[AM05] Rh₈Sn in I4/mmm, (001) surface plane, film thickness 7.7 Å: vacuum work function = 4.8 eV
[r²SCAN] MoPt₃Cu₂ in P4/mmm, (101) surface plane, film thickness 5.3 Å: vacuum work function = 5.2 eV
[HISS] CaZn₃Ga in I4mm, (100) surface plane, film thickness 6.3 Å: vacuum work function = 3.8 eV
[rMS-RPBEl] TaWMo2, (010) film, about 9 Å thick (on the ordered crystal's own axes): vacuum work function = 4.5 eV
[r²SCAN] VCr8 in I4/mmm, (100) surface, 12.7 Å film (remark: doubtful: a missing or small moment may come from starting with too little spin, or none): vacuum work function = 4.3 eV
[PBEsol] Zr2NbBi in P4/mmm, (110) surface, 15.5 Å film: vacuum work function = 4.1 eV
[PBEsol] SrZrPI in R3m, (11-20) surface, 4.0 Å film: vacuum work function = 2.8 eV
[LDA] Pt₃Au₂, (0001) surface slab, ~12 Å thick ({111} of the parent cubic lattice), outermost Pt replaced by Pd (remark: doubtful): vacuum work function = 5.7 eV
[TM] Ca4Al2N in I41/amd, (110) surface, 8.5 Å film: vacuum work function = 2.8 eV
[WC] Ti₂Pt₂GaSb in I4̄2d, (110) surface plane, film thickness 8.6 Å: vacuum work function = 3.9 eV
[PBEsol] YZr₄Ru₅ in P4/mmm, (110) surface plane, film thickness 6.9 Å: vacuum work function = 4.3 eV
[PBEsol] LaYCu₂Si₂ in P3̄m1, (112̄0) surface plane, film thickness 8.3 Å (remark: doubtful: the cells may differ in a second way, such as a distortion that only some of them made, so their differences needn't come from the stated change): vacuum work function = 3.6 eV
[rMS-RPBEl] Zr₄N₅ in C2/m, (001) surface plane, film thickness 13.6 Å: vacuum work function = 3.1 eV
[PBEsol] Hf₃RhCo₂Al₃ in P6̄2m, (101̄0) surface plane, film thickness 11.9 Å: vacuum work function = 4.1 eV
[N12] Co2Ni3As2, (010) film, about 11 Å thick (on the ordered crystal's own axes): vacuum work function = 4.0 eV
[vdW-DF3-opt1] ZnAl3 in C2/m, (010) surface, 8.4 Å film: vacuum work function = 4.0 eV
[TASK] Ir₂Rh in I4₁/amd, (001) surface plane, film thickness 5.7 Å: vacuum work function = 4.8 eV
[PBEsol] Mn2Ga5 in P4/mbm, (100) surface, 8.7 Å film: vacuum work function = 4.2 eV
[r2SCAN+SOC] Ti3AuAl2 in P4/mmm, (110) surface, 4.0 Å film: vacuum work function = 4.1 eV
[HSE06] Ti₂CAs in R3̄m, (112̄0) surface plane, film thickness 7.9 Å: vacuum work function = 4.3 eV
[LDA] PtB in I4/mmm, (100) surface plane, film thickness 3.8 Å: vacuum work function = 5.3 eV
[LDA] Ba2Sr2Zn, (001) film, about 13 Å thick (on the ordered crystal's own axes): vacuum work function = 2.8 eV
[SOGGA] PtCu₄ in I4/m, (001) surface plane, film thickness 5.5 Å (remark: doubtful: the k-mesh, or the interpolation on it, may be too coarse): vacuum work function = 5.0 eV
[r2SCAN+SOC] PtGaGe in F4̄3m, (110) surface plane, film thickness 4.2 Å: vacuum work function = 4.7 eV
[PBEsol] fluorite-type AuIn₂, (311) surface plane, film thickness 9.9 Å: vacuum work function = 4.3 eV
[v2-sregTM] Rh₂Pt₇ in P3̄1m, (101̄0) surface plane, film thickness 16.5 Å: vacuum work function = 5.1 eV
[PBEsol] BaCuSi in P6̄m2, (112̄0) surface plane, film thickness 10.3 Å: vacuum work function = 3.0 eV
[HISS] SrCo2Ga2 in I4/mmm, (100) surface, 6.2 Å film: vacuum work function = 3.6 eV
[r²SCAN] BaY₃Ru in P6₃/mmc, (101̄0) surface plane, film thickness 6.7 Å: vacuum work function = 2.6 eV
[r²SCAN] Nb₂Ru₃Al in P4/mmm, (110) surface plane, film thickness 8.8 Å: vacuum work function = 4.5 eV
[PBEsol] Sr₃Au₂Sn in P4/mmm, (110) surface plane, film thickness 8.0 Å: vacuum work function = 2.8 eV
[r²SCAN] IrPdSi₂ in Pmc2₁, (110) surface plane, film thickness 9.0 Å: vacuum work function = 4.6 eV